Simulation summary

| Formula | Symmetry | System | Functional | Result |
|---|---|---|---|---|
| Cd6S5Te | C2 | - | DFT (r2SCAN) | calculated energy gap 1.29 eV |
| Ru7Co | Fm-3m | - | HSE12 | average volume per atom 12.8 Å³/atom |
| MgCu2O3 | Pmmn | [001], [010] shear strain component = +4.5% | PET-MAD-S 1.6 (machine-learned potential) | energy relative to the unstrained structure 2.446 meV atom⁻¹; shearing stress (τ) 1.749 GPa |
| BaIrO2 | Cmcm | (010) biaxial strain, ε = +2% | hybrid DFT (HSE06) | average volume per atom 17.6 Å³/atom |